Simulation summary

- MgNi2IrB [P4/mmm]: r2SCAN meta-GGA ħω_p 1.49 eV, root-mean-square Fermi velocity 3.27 ×10⁵ m/s, λ × ρ_0 80.3 ×10⁻¹⁶ Ω m², smallest intraband plasma frequency 1.48 eV, Drude plasma energy (maximum over directions) 1.50 eV, ρλ product along the best axis 71.9 ×10⁻¹⁶ Ω m²
- Ag2Al2Zn3 [C2/m]: r2SCAN meta-GGA ħω_p 7.55 eV, root-mean-square Fermi velocity 11.0 ×10⁵ m/s, λ × ρ_0 10.2 ×10⁻¹⁶ Ω m², smallest intraband plasma frequency 5.15 eV, Drude plasma energy (maximum over directions) 8.92 eV, ρλ product along the best axis 7.70 ×10⁻¹⁶ Ω m²
- Ge2La7Rh2 [Imm2]: r2SCAN meta-GGA ħω_p 1.58 eV, root-mean-square Fermi velocity 1.93 ×10⁵ m/s, λ × ρ_0 41.9 ×10⁻¹⁶ Ω m², smallest intraband plasma frequency 1.33 eV, Drude plasma energy (maximum over directions) 1.96 eV, ρλ product along the best axis 28.5 ×10⁻¹⁶ Ω m²
- AuZn [I41/amd]: r2SCAN meta-GGA ħω_p 7.45 eV, root-mean-square Fermi velocity 13.7 ×10⁵ m/s, λ × ρ_0 12.6 ×10⁻¹⁶ Ω m², smallest intraband plasma frequency 5.73 eV, Drude plasma energy (maximum over directions) 8.18 eV, ρλ product along the best axis 10.8 ×10⁻¹⁶ Ω m²